r2SCAN run on In2GaAl2As5 [C2/m] (remark: doubtful: the cell and its end members may not have kept one structure) finished: mixing enthalpy with respect to C2/m In3Al2As5 and C2/m Ga3Al2As5 = 8.340 meV per atom